Calculated properties

formula, system, theory, remark, "ε(+1/0) − E_VBM, In₀.₅Ga₀.₅As [eV]"
S on As's site with added H near the interface of Al2O3 on As-terminated In0.5Ga0.5As(001), "4.0 Å into the In0.5Ga0.5As from interface 1, the upper As-terminated (001) face of In0.5Ga0.5As against Al2O3", HISS, one site in one model; one charge is only metastable; the same calculation in HSE06 missed its lab check, -0.32